DFT results

We ran LAK on r2SCAN geometries on 7.6×10²⁰ cm⁻³ Zn-doped SiC (polytype 3C, F-43m, C-site dopant fraction 1.56%) (neutral dopants arranged periodically, fixed undoped r2SCAN cell, without spin-orbit interaction) (remark: not checked against measurements) and found that its atom-projected weight of Zn at the conduction band edge E_C is 1.8 % and its minority-minus-majority spin splitting of the conduction band minimum (CBM) is 0.020 eV.